| compound | space group | functional | remark | enthalpy of formation [eV/atom] |
|---|---|---|---|---|
| monoclinic ZrTiSe4 | P2/m, no. 10 | rev-vdW-DF2 | - | -1.24 |
| hexagonal Hf3Cu4SiGe | P-6, no. 174 | SCAN | doubtful: it includes the strain energy of another functional's geometry | -0.51 |
| hexagonal Fe4AuGeC2 | P-6m2, no. 187 | rMS-RPBEl | - | 0.12 |
| Nb2CoCu | I4/mmm | DFT-r2SCAN | - | 0.09 |
| cubic SrCa3O4 | Pm-3m, no. 221 | rSCAN | - | -3.10 |
| tetragonal Co2CuAl | P4/mmm, no. 123 | DFT (LDA) | doubtful: it includes the strain energy of another functional's geometry | -0.16 |
| orthorhombic ZrAl2N | Cmmm, no. 65 | DFT-HSE06 | doubtful: it includes the strain energy of another functional's geometry | -0.63 |
| cubic Pd7Ge | Fm-3m, no. 225 | r²SCAN+rVV10 | - | -0.20 |
| WCo7 | Fm-3m | MACE-MPA-0 (machine-learned potential) | - | 0.07 |
| trigonal SrBiPO6 | P312, no. 149 | DFT-PBEsol | - | -1.91 |
| trigonal LiMnIrO6 | P-31m, no. 162 | DFT-r2SCAN | - | -1.19 |
| hexagonal NaAuSe | P63/mmc, no. 194 | DFT-PBEsol | - | -0.52 |
| Y4Pd2ZnGa | R-3m | DFT-PBEsol | - | -0.66 |
| hexagonal FePdS2 | P-6m2, no. 187 | r²SCAN+rVV10 | - | -0.33 |
| tetragonal RbGeO | I4/mmm, no. 139 | MACE-MPA-0 (machine-learned potential) | doubtful: it relaxed to a cell whose proportions differ from the given one's by over 8% | -0.94 |
| orthorhombic HfBr2Cl | Amm2, no. 38 | r²SCAN+D3(BJ) | - | -1.82 |
| trigonal MgZnO2 | P3m1, no. 156 | DFT-PBEsol | - | -2.10 |
| trigonal Al6P2AsSb3 | P3m1, no. 156 | AM05 | doubtful: it includes the strain energy of another functional's geometry | -0.21 |
| tetragonal Ti4Mn2Ir4NiPtAl4 | I-42m, no. 121 | DFT-HSE06 | doubtful: it includes the strain energy of another functional's geometry | -0.84 |
| orthorhombic AuAlO2 | Pna21, no. 33 | TM | doubtful: it includes the strain energy of another functional's geometry | -1.69 |
| triclinic Cu2B2S3Se | P1, no. 1 | DFT-HSE06 | - | -0.39 |
| Sc4Ru3Pd | I4/mmm | DFT-PBEsol | - | -0.66 |
| cubic CaLi2Ga | Fm-3m, no. 225 | PET-OMAD-S (machine-learned potential) | - | -0.23 |
| Nb10Si7 | P-31m | TM | - | -0.77 |
| orthorhombic BaCaMg4As4 | Cmmm, no. 65 | SCAN | - | -0.96 |
| rhombohedral TiNb2AlC3 | R3m, no. 160 | DFT-r2SCAN | - | -0.45 |
| triclinic Zn4As3P5 | P1, no. 1 | PET-OMat-S+D3(BJ) (machine-learned potential) | - | -0.12 |
| monoclinic CuAg2Se | C2/m, no. 12 | DFT-HSE06 | doubtful: it includes the strain energy of another functional's geometry | -0.07 |
| monoclinic PdAuAg2Ga6 | P2, no. 3 | MACE-MPA-0 (machine-learned potential) | - | -0.14 |
| hexagonal Ba6GaBiSb | P-6, no. 174 | SevenNet-0 (machine-learned potential) | - | -0.78 |
| tetragonal Ba2CuCd4Al3 | P-4m2, no. 115 | DFT-r2SCAN | - | -0.19 |
| rhombohedral SrCoF6 | R-3m, no. 166 | r²SCAN+rVV10 | - | -2.81 |